First-principles data

| crystal | system | theory | remark | result |
|---|---|---|---|---|
| one additional F atom incorporated in an amorphous Ru72B28 matrix | single cell, lowest-energy site, Ru neighbors at 2.11, 2.13, 2.25 and 2.57 Å, no ZPE | PBEsol on rescaled r2SCAN geometries | not checked against measurements; a most stable site has a host atom moved to another place, and a lower one may have been missed; a learned potential made the glass | solution energy at the most stable site (per atom, from F2 gas) -0.66 eV |
| an extra O atom in amorphous Cu50Ta50 | in one cell, at the most stable site, with nearby atoms Ta 2.02, Ta 2.05, Ta 2.09, Ta 2.11 Å away, without zero-point energy | RPBE on rescaled r2SCAN geometries | not checked against measurements; a learned potential made the glass | solution energy at the most stable site (per atom, from triplet O2 gas) -3.42 eV |
| one additional Cl atom incorporated in an amorphous Ti35Si22N43 matrix | mean across simulation boxes, uncorrected for zero-point motion | RPBE on rescaled r2SCAN geometries | not checked against measurements; a site's energy may be too low, if the glass itself settled; a most stable site has a host atom moved to another place, and a lower one may have been missed; the glass itself settled at a site, which makes this unsure; a learned potential made the glass | solution energy at the most stable site (per atom, from Cl2 gas) -1.11 eV |
| one additional O atom incorporated in an amorphous Ti42C17N41 matrix | single cell, most stable site, neighbours Ti 1.75, Ti 1.94, N 2.55 Å, no ZPE | r²SCAN | not checked against measurements; a cell of the glass isn't fully settled; a learned potential made the glass | solution energy at the most stable site (per atom, from triplet O2 gas) -4.02 eV |
| one additional S atom incorporated in an amorphous WN matrix | in one cell, at the most stable site, with nearby atoms W 2.50, W 2.52, W 2.53, W 2.59, N 2.63, W 2.65, N 2.70, W 2.77, N 2.80 Å away, without zero-point energy | RPBE on rescaled r2SCAN geometries | not checked against measurements; a learned potential made the glass | solution energy at the most stable site (per atom, from triplet S2 gas) -0.85 eV |
| one additional C atom incorporated in an amorphous Ta50C25N25 matrix | mean across simulation boxes, uncorrected for zero-point motion | r²SCAN | not checked against measurements; a most stable site has a host atom moved to another place, and a lower one may have been missed; a learned potential made the glass | solution energy at the most stable site (per atom, from diamond) -0.44 eV |
| an extra Cl atom in amorphous Al60Ti40 | in one cell, at the most stable site, with nearby atoms Ti 2.34, Ti 2.34, Ti 2.45, Ti 2.63, Al 2.66 Å away, without zero-point energy | RPBE on rescaled r2SCAN geometries | not checked against measurements; a most stable site has a host atom moved to another place, and a lower one may have been missed; a learned potential made the glass | solution energy at the most stable site (per atom, from Cl2 gas) -0.16 eV |
| an extra H atom in amorphous Ru70Ta30 | mean over cells, without zero-point energy | PBEsol on rescaled r2SCAN geometries | the same calculation in r2SCAN missed its lab check on diffusion barriers; a learned potential made the glass | solution energy at the most stable site (per atom, from H2 gas) -0.39 eV |
| one additional F atom incorporated in an amorphous W2N matrix | single cell, lowest-energy site, W neighbors at 2.14, 2.19, 2.46 and 2.70 Å, no ZPE | RPBE on rescaled r2SCAN geometries | not checked against measurements; a cell of the glass isn't fully settled; a most stable site has a host atom moved to another place, and a lower one may have been missed; a learned potential made the glass | solution energy at the most stable site (per atom, from F2 gas) -2.73 eV |
| one additional C atom incorporated in an amorphous W36Si14N50 matrix | in one cell, at the most stable site, with nearby atoms Si 1.88, W 2.07, W 2.16, W 2.16, W 2.26 Å away, without zero-point energy | RPBE on rescaled r2SCAN geometries | not checked against measurements; a cell of the glass isn't fully settled; a most stable site has a host atom moved to another place, and a lower one may have been missed; a learned potential made the glass | solution energy at the most stable site (per atom, from diamond) -0.18 eV |
| one additional B atom incorporated in an amorphous Ti35Si22N43 matrix | mean across simulation boxes, uncorrected for zero-point motion | r²SCAN | not checked against measurements; a most stable site has a host atom moved to another place, and a lower one may have been missed; a learned potential made the glass | solution energy at the most stable site (per atom, from α-rhombohedral B) -0.29 eV |
| an extra Ar atom in amorphous Ti35Al15N50 | mean over cells, without zero-point energy | r²SCAN | not checked against measurements; a site's energy may be too low, if the glass itself settled; a cell of the glass isn't fully settled; a most stable site has a host atom moved to another place, and a lower one may have been missed; the glass itself settled at a site, which makes this unsure; a learned potential made the glass | solution energy at the most stable site (per atom, from Ar gas) 2.42 eV |